Simulation summary

monoclinic Mo₂Ta₅Ti₅ (C2/m, monoclinic) by DFT-r2SCAN => theoretical fundamental gap including spin–orbit effects 0.00 eV